We ran phonons alone in r²SCAN, at 300 K on Cu₃NiZn₂ (P4/mmm) (spin-orbit: if heavy) and found that its electron-phonon resistivity ρe-ph at room temperature is 3.46 μΩ-cm and its electron MFP at room temperature (r²SCAN, incl. SOC correction if any) is 27.4 nm.